Simulation summary

## rhombohedral BiMg8Sc15O32 in R-3m, No. 166
r2SCAN0 results
mass density: 3.92 g/cm³
signed distance to the hull of all other phases (positive above): 77 meV per atom

## pyrochlore Y2Ti2O7 in Fd-3m
r²SCAN results
mass density: 4.98 g/cm³
E_coh: 7.05 eV per atom
expt.: density = 5.03 g/cm³ (pyrochlore, directly measured density)

## K2CdSnO4 in Pmn21
r2SCAN+rVV10 results
mass density: 4.15 g/cm³
signed distance to the hull of all other phases (positive above): 116 meV per atom
E_coh: 3.85 eV per atom

## orthorhombic CsNiFeF6 in Imma, No. 74
r2SCAN+U results
mass density: 4.30 g/cm³
signed distance to the hull of all other phases (positive above): -17 meV per atom